compound, space group, functional, result
CaZn(AsO4)F, #15, r²SCAN, nearest-neighbour bond length d(As–O) 1.70 Å; nearest-neighbour bond length d(Zn–F) 1.96 Å; nearest-neighbour bond length d(Ca–F) 2.23 Å
Pr4V5Si4O22, P-1, r²SCAN+U, total mag. moment w/o 4f contribution 9 μB per formula unit; non-4f contribution to the magnetisation 0.25 T
VTe4, #125, r²SCAN+rVV10, C11 120 GPa; C12 50.5 GPa; C13 11.7 GPa; C33 33.0 GPa; C44 2.2 GPa; C66 61.9 GPa
CeRh6Si4, #187, r²SCAN, PDOS(EF) of cerium 5d orbitals per eV per atom of Ce 0.24; PDOS(EF) of cerium 4f orbitals per eV per atom of Ce 1.31; PDOS(EF) of rhodium 4d orbitals per eV per atom of Rh 0.29; PDOS(EF) of silicon 3p orbitals per eV per atom of Si 0.12